DFT results

Task: estimate the PBEsol+DMFT at 600 K, paramagnetic result for NiLuO2 (#141) (double counting: following, bands: pbesol, kelvin: 600).
Answer: Eg (DMFT, paramagnetic) 2.3 eV, largest long-time local moment (z component, paramagnetic DMFT) 0.95 Bohr magnetons and maximum DMFT instantaneous local moment √⟨m_z²⟩ 1.04 Bohr magnetons

Q: What does PBEsol+DMFT at 600 K, paramagnetic give for Ir2CoO4 (#227) (double counting: following, bands: pbesol, kelvin: 600)?
A: The Eg (DMFT, paramagnetic) is 1.5 eV, the largest long-time local moment (z component, paramagnetic DMFT) is 2.88 Bohr magnetons and the maximum DMFT instantaneous local moment √⟨m_z²⟩ is 2.91 Bohr magnetons.

Task: estimate the PBEsol+DMFT at 600 K, paramagnetic result for NiHf(BO3)2 (R-3) (double counting: following, bands: pbesol, kelvin: 600).
Answer: Eg (DMFT, paramagnetic) 5.2 eV, largest long-time local moment (z component, paramagnetic DMFT) 1.89 Bohr magnetons and maximum DMFT instantaneous local moment √⟨m_z²⟩ 1.92 Bohr magnetons

Task: estimate the PBEsol+DMFT at 600 K, paramagnetic result for VMgO2 (#123) (double counting: following, bands: pbesol, kelvin: 600).
Answer: Eg (DMFT, paramagnetic) 2.6 eV, largest long-time local moment (z component, paramagnetic DMFT) 2.89 Bohr magnetons and maximum DMFT instantaneous local moment √⟨m_z²⟩ 2.97 Bohr magnetons